Simulation summary

With r²SCAN, we obtain for Ag3NiPd6Se8 in P1 a calculated band gap of 0.00 eV. With r2SCAN+rVV10, we obtain for NiAlSb in Pmmn a volume of 19.3 Å³/atom. With r2SCAN+rVV10, we obtain for GeSeS in P-4 a formation energy of -0.35 eV/atom. With r2SCAN+U+rVV10, we obtain for H₃O₂Fe₂As₄F₂₅ in Pmc2₁ a density of 3.55 g/cm³ and an energy above competing phases of 25 meV/atom. Calculations on Mn₄Hf in I4/m with r²SCAN yield a net magnetic moment of 0.00 μB/atom. Calculations on Be₃Ni₈Mn₂Th₄Si₃As₄N₄ in I4/mmm with r²SCAN yield a formation energy of -0.85 eV/atom. With HSE06, we obtain for B4AsP3 in P-43m a calculated least direct gap of 1.91 eV. Calculations on ZrTiVMn3 in P63mc with r²SCAN yield a bulk modulus of 69 GPa. Calculations on Cu₂SrBa₃Se₄ in P1 with r²SCAN yield a volume of 30.7 Å³/atom. Calculations on Sc₂FeCuO₅ in P-6m2 with r2SCAN+U, without spin-orbit coupling, at 300 K yield a density-of-states mass of the electrons of 3.92 mₑ and a density-of-states mass of the holes of 8.06 mₑ. With PBEsol, we obtain for Zn₂PdCo₂ in I4/mmm a formation energy of -0.20 eV/atom. Calculations on the (210) surface of RhPdSn in Pnma with r²SCAN yield a surface energy of 1.33 J/m2. Calculations on Au₃YO₆ in R-3 with r²SCAN yield a formation energy of -1.04 eV/atom. Calculations on NbO₂ in Pbca with r²SCAN (remark: the magnetic order is undecided) yield a net magnetic moment of 0.00 μB/atom. With r2SCAN+rVV10, we obtain for NbFe₂Sb in P3m1 (remark: the magnetic order is undecided) a net magnetic moment of 0.67 μB/atom. With r²SCAN, we obtain for Sr3Sc2Si3O12 in Ia-3d a net magnetic moment of 0.00 μB/atom.